Computed values

According to detailed balance with unit sticking on rev-vdW-DF2, adsorbed CH4 on Rh(100) (remark: this method missed its lab check on binding energies) has a log10(k_des/s⁻¹) at 200 °C of 11.0, a log10(k_des/s⁻¹) at 300 °C of 11.2 and a log10(k_des/s⁻¹) at 400 °C of 11.2.

According to detailed balance with unit sticking on RPBE//rev-vdW-DF2, HfF3 adsorbed on Hf/N-terminated HfN(100) (remark: the same calculation in rev-vdW-DF2 missed its lab check on binding energies) has a log10(k_des/s⁻¹) at 200 °C of -9.1, a log10(k_des/s⁻¹) at 300 °C of -4.5 and a log10(k_des/s⁻¹) at 400 °C of -1.2.

According to detailed balance with unit sticking on RPBE//rev-vdW-DF2, adsorbed H2O on Al-terminated Ni2Al3(10-11) (remark: the same calculation in rev-vdW-DF2 missed its lab check on binding energies) has a log10(k_des/s⁻¹) at 200 °C of 11.3, a log10(k_des/s⁻¹) at 300 °C of 11.9 and a log10(k_des/s⁻¹) at 400 °C of 12.3.

At the detailed balance with unit sticking on rev-vdW-DF2 level, Al(CH3CH(CH2)CH3)2(dmap) adsorbed on Al/Cu-terminated θ-CuAl2(101) (dmap: 1-dimethylamino-2-propoxide) (remark: this method missed its lab check on binding energies) shows a log10(k_des/s⁻¹) at 200 °C of 1.9, a log10(k_des/s⁻¹) at 300 °C of 4.8 and a log10(k_des/s⁻¹) at 400 °C of 6.9.

At the detailed balance with unit sticking on r²SCAN+rVV10//rev-vdW-DF2 level, AlH(CH3)2 adsorbed on η2-CuAl(001) terminated by Al and Cu (axes b < c < a) (remark: the same calculation in rev-vdW-DF2 missed its lab check on binding energies) shows a log10(k_des/s⁻¹) at 200 °C of -2.7, a log10(k_des/s⁻¹) at 300 °C of 0.9 and a log10(k_des/s⁻¹) at 400 °C of 3.4.

At the detailed balance with unit sticking on RPBE//rev-vdW-DF2 level, Al(N(CH3)2)3 adsorbed on Al-terminated D023-ZrAl3(110) (remark: the same calculation in rev-vdW-DF2 missed its lab check on binding energies) shows a log10(k_des/s⁻¹) at 200 °C of 8.1, a log10(k_des/s⁻¹) at 300 °C of 10.1 and a log10(k_des/s⁻¹) at 400 °C of 11.5.

According to detailed balance with unit sticking on r²SCAN+rVV10//rev-vdW-DF2, adsorbed CH3NCH2 on Pt(111) (remark: the same calculation in rev-vdW-DF2 missed its lab check on binding energies) has a log10(k_des/s⁻¹) at 200 °C of -2.1, a log10(k_des/s⁻¹) at 300 °C of 1.5 and a log10(k_des/s⁻¹) at 400 °C of 3.9.

At the detailed balance with unit sticking on optB88-vdW//rev-vdW-DF2 level, adsorbed Al(CH2CHCH2)(C2H5)2 on Al-terminated NiAl(100) (remark: the same calculation in rev-vdW-DF2 missed its lab check on binding energies; some starts fell apart, so it may be short-lived) shows a log10(k_des/s⁻¹) at 200 °C of -11.0, a log10(k_des/s⁻¹) at 300 °C of -5.7 and a log10(k_des/s⁻¹) at 400 °C of -1.9.